compound & symmetry & case & functional & remark & result \\
\hline
fluorinated w-ZnO(10-10), 11.9 F nm⁻² & - & surface F atom (bonded to Zn, and to Ta of the adsorbate; 1.0 Å below the adsorbate-free surface's top heavy atom) beside reacted TaCl5 (split into Cl4Ta (on F, O and Zn) and Cl (on Zn)), adsorbate coverage of 0.75 per nm² & PBEsol ΔSCF on r2SCAN+rVV10 geometries & its lab check passed, but had no case like this; the surface is metastable, as it has a lower form; other products may be lower & F 1s binding energy (referenced to the vacuum level of the adsorbate-free surface, calibrated to one measured line) 691.79 eV \\
TiB2 & P6/mmm & Ge migration by the vacancy mechanism, on Ti's site, paired with a vacancy of Ti, rich limits set by the pure elements or spontaneous vacancies, ignoring other compounds & RPBE on r2SCAN geometries & the same calculation in r2SCAN missed its lab check; may not be converged with the cell's size; diffusion in real samples may be far faster & diffusion activation energy at the equilibrium vacancy concentration under Ti-rich conditions 8.86 eV; diffusion activation energy at the equilibrium vacancy concentration under B-rich conditions 5.75 eV \\
La on Hf's site near the interface of amorphous HfO2 on amorphous InGaZn4O7 & - & 0.8 Å into the amorphous HfO2 from interface 1, at a site bonded to 5 O & HSE06 hybrid DFT & one site in one model; a metastable level; involves a charge at which the stack's own anions bond to each other; this method missed its lab check; includes rebonding & 1D configuration coordinate offset ΔQ, charge states +1/0 10.4 amu^½ Å \\
hydroxyl-terminated monoclinic HfO2(-111) with 2.3 terminal and 2.3 bridged OH per nm² & - & band of the O-H stretch of hydrogen-bonded OH bonded to two Hf (the lower in wavenumber of 2 such; one mode per cell) at the reacting site after the step O-H* + O-Hf(OH)3* → (O)2Hf(OH)2* + H2O (earlier: HfCl4 binds at O-H and loses Cl as HCl, then H2O replaces the grafted group's Cl with OH, releasing HCl (three times)), in-plane cell area of 1.3 nm² & r2SCAN+rVV10 & not checked against measurements; the product may have lower forms & out-of-plane IR intensity per cell 28 km/mol \\
amorphous multicomponent oxide with In, Ga and Zn cations in a mole ratio of 2:1:1 & - & O atom (bonded to 2 In and 2 Zn; 3.86 Å from the defect) at interstitial H (charge +1; as a hydroxyl; nearest metals Zn at 2.5 Å, In at 2.6 Å, Zn at 2.7 Å, Ga at 2.9 Å and Zn at 2.9 Å) & r2SCAN meta-GGA & not checked against measurements; a learned potential made the glass; includes a lasting rearrangement of the glass; without the cell's charged background, about 0.2 eV higher per unit of positive charge; with the core hole its sign may differ & ΔE_B(O 1s, initial state) with respect to the pristine-film O average 0.69 eV; initial-state ΔBE(O 1s) vs. the same atom without the defect 0.02 eV \\
zinc-blende GaAs & - & H in an interstitial position adjacent to Se on the As site, overall spin moment 0 μB when the defect charge is +2, 1 μB when it is +1, metastable arrangement when it is +1 & DD-r2SCAN & one charge is never the lowest (negative U); the pair isn't bound at some charges & (2+/+) thermodynamic transition level above the valence band edge 0.91 eV; (2+/+) thermodynamic transition level below the conduction band edge 0.44 eV \\
gas-phase ionizing electron–ZrCl3(NiPr2) collision yielding ZrCl3 + NiPr2⁺ + 2e (fragment ion rearranged) & - & - & r2SCAN-D4//ωB97X-D3(BJ) & not checked against measurements & thermochemical threshold E_th(0 K) 8.51 eV \\
Ni2Al3 & P-3m1 & Fe on the Ni site & r2SCAN meta-GGA & - & Bader charge on Fe -2.96 e; Fe site moment, m(Fe) 1.53 Bohr magnetons; defect relaxation volume 2.1 Å3; nearest Fe–Al separation 2.43 Å; nearest Fe–Ni separation 2.74 Å \\
Sn in place of one Si atom 4.5 Å below the Mo/Si-terminated tetragonal MoSi2(110) surface & - & - & RPBE on rescaled rev-vdW-DF2 geometries & the same calculation in rev-vdW-DF2 missed its lab check on pure metals & substitution energy referenced to solid α-Sn and solid Si 2.17 eV \\
pristine monoclinic ZrO2(-111) & - & top Zr atom (originally bonded to 6 O) carrying 3 OiPr (the surface has 3 H on its O atoms), surface area of 1.33 nm² per cell & r2SCAN+rVV10 & a state may be metastable; crowded by its periodic images & Bader charge on Zr 2.69 e; Σq_Bader over the ligands -2.00 e; outward relaxation of the Zr atom 0.57 Å; shortest Zr–surface bond length 2.15 Å; number of bonds still linking the Zr atom to the surface 5 \\
β-Ga2O3 & C2/m & Fe on Ga's site next to Ge on Ga's site, in its lowest form at each charge & r2SCAN meta-GGA & not checked against measurements & V_rel (q = 0) 3.7 Å3 \\
bulk crystalline PbF2 & Fm-3m & etch reaction PbF2(s) + 2 PMe3(g) → PbF2(PMe3)2(g) & r2SCAN+rVV10 & - & overall energy of reaction per atom etched 0.92 eV \\
wurtzite AlN & P6_3mc & N monovacancy adjacent to Si on the Al site, charge +1, spin 1/2, about Cs symmetry, nucleus: N with 4 Al at 1.88 to 1.90 Å, 4.88 Å from the atom with the most spin, mean of 2 alike & DD-PBE0 on HSE06 geometries & - & ¹⁴N isotropic hyperfine coupling constant 13.7 MHz; dipolar hyperfine coupling T of ¹⁴N (A∥ = A_iso + 2T) 1.92 MHz; ¹⁴N NQCC 0.12 MHz; net unpaired spin inside the atomic Voronoi polyhedron 0.042 electrons \\
amorphous multicomponent oxide with In, Ga and Zn cations in a mole ratio of 1:3:2 & - & Ga atom (bonded to 4 O; 3.87 Å from the defect) at interstitial H (charge +1; as a hydroxyl; nearest metals Zn at 2.3 Å, Ga at 2.3 Å, Zn at 2.8 Å, Ga at 2.9 Å and Ga at 3.0 Å) & r2SCAN meta-GGA & not checked against measurements; a learned potential made the glass; includes a lasting rearrangement of the glass; without the cell's charged background, about 0.2 eV higher per unit of positive charge; with the core hole its sign may differ & ΔE_B(Ga 1s, initial state) with respect to the pristine-film Ga average 0.22 eV; initial-state ΔBE(Ga 1s) vs. the same atom without the defect 0.00 eV \\
amorphous multicomponent oxide with In, Ga and Zn cations in a mole ratio of 1:2:1 & - & random atom, in the absence of defects & r2SCAN ΔSCF & not checked against measurements; a learned potential made the glass & average Zn 2p chemical shift from the mean zinc binding energy in the defect-free film (16 sites) -0.03 eV; shift in Zn 2p core-electron binding energy (ΔCEBE) from the Zn average of the film without defects, minimum of 16 sites -0.45 eV; Zn 2p core-level binding energy shift relative to the Zn average in the defect-free film (maximum over 16 sites) 0.62 eV; Zn 2p binding energy shift scatter (1σ, 16 sites) 0.28 eV; Zn 2p core-level shift (CLS) averaged over the 12 sites with 4 O as bonded neighbours and referenced to the mean Zn binding energy in the defect-free film 0.01 eV; Zn 2p core-level shift (CLS) averaged over the 3 sites with 5 O as bonded neighbours and referenced to the mean Zn binding energy in the defect-free film -0.24 eV \\
zinc-blende ZnSe & F-43m & Au on Zn's site, net spin 1 μB at charge 0 and 0 μB at charge -1 & r2SCAN meta-GGA & - & mass-weighted lattice relaxation ΔQ between the 0 and -1 charge states 2.94 amu^½ Å; maximum ionic displacement between the 0 and -1 charge states 0.10 Å \\
Rh(C2H4)2Cp adsorbed on Rh(211) precovered with 7.9 O per nm² & - & in-plane cell area 1.78 nm² & rev-vdW-DF2 & - & net Bader charge of the adsorbate 0.37 e; work function shift upon adsorption -0.60 eV; maximum harmonic vibrational wavenumber of the adsorbate 3126 1/cm \\
short-circuited metal-insulator-metal stack (metal: Mo(110), insulator: wurtzite Al0.67Sc0.33N(0001)) & - & 8 cation planes thick, ordered alloy with zigzag chains of the rarer cation, bcc Mo strained to fit the film, abrupt single-domain model, with 1 N removed and 1 O added for each outermost cation at its top interface, polarized toward the top interface & TASK on r2SCAN+rVV10 geometries & not checked against measurements & electric field in the film perpendicular to the interfaces (positive in the polarisation direction) 0.0 MV/cm \\
dissociation step *AlH(CH3)2 → *AlH(CH3) + *CH3 on the (110) facet of RuAl terminated by both Al and Ru & - & - & RPBE//rev-vdW-DF2 & this method puts whole depositions too far uphill & energy change of the surface reaction, each species adsorbed on its own -0.29 eV \\
SiO2 on pseudomorphic Si0.75Ge0.25(001) with the in-plane lattice constant of Si & - & Si dangling bond (backed by two Si and one Ge, a centre of the Pb family) with added OH near the interface, in the Si0.75Ge0.25, 0.9 Å away from interface 1 & HSE06 hybrid DFT & one site in one model; the site was built around H, so may be tight; a lower structure may be missing; includes a wider rearrangement of the stack; not checked against measurements & energy of the passivation reaction with O2 and H2 molecules as atom reservoirs, Fermi level at the mid-gap of Si0.75Ge0.25, exothermic < 0 -4.52 eV; passivation energy using H2O, liberating 1/2 H2, negative when exothermic, with E_F at gap centre of Si0.75Ge0.25 -1.90 eV \\
amorphous indium-zinc oxide (1:2 In:Zn) & - & O atom (bonded to 1 In and 2 Zn; to 2 In and 2 Zn without the defect; 3.81 Å from the defect) at an O vacancy holding one H (charge +1; as H on metal; the missing O was bonded to 2 In and 1 Zn; nearest metals Zn at 1.8 Å, In at 2.0 Å, In at 2.3 Å, In at 3.2 Å and Zn at 3.5 Å) & LAK on r2SCAN geometries & such values missed their lab check; a learned potential made the glass & C_Q (e²qQ/h) of ¹⁷O 3.24 MHz \\
2H-WS2 & P63/mmc & N on S's site next to Ta on W's site, 2H polytype, at the measured lattice, charge 0, Cs symmetry, local vibrational mode: the highest of 4 & RPBE & - & wave number within the harmonic approximation 614 1/cm \\
reaction NiCp(NO)* → Ni(cyclo[CCHCHCHCH])(NO)* + H* on Si-terminated NiSi2(111) precovered with 5.2 CH3 per nm² & - & in-plane cell area 1.15 nm² & r2SCAN+rVV10//rev-vdW-DF2 & the same calculation in rev-vdW-DF2 missed its lab check on clean surfaces' barriers & activation energy from the adsorbed reactant 1.65 eV; energy of the activated complex relative to the reactant in the gas phase 0.32 eV \\
hydrogen-terminated silicon (100)-(2×1) with singly capped dimer atoms and 5.1 × 10¹⁴ cm⁻² of iodine in place of hydrogen & - & recoil ejection of SiI from the surface, kick along the outward normal to the group SiI as a whole, which has 3 Si-Si bonds to the surface and whose Si lies 2.35 Å below the highest atom, 1.18 nm² cell at 0 K, one trajectory after a recoil of 28.13 eV, the departing fragment being the kicked atoms with any ligands that hung on them, less any that have broken away & r2SCAN molecular dynamics & - & μ of the departing fragment within its integration spheres at 66.31 fs 0.05 Bohr magnetons; μ of the departing fragment within its integration spheres at 76.52 fs 0.06 Bohr magnetons; μ of the departing fragment within its integration spheres at 127.59 fs 0.50 Bohr magnetons; μ of the departing fragment within its integration spheres at 142.76 fs 0.56 Bohr magnetons \\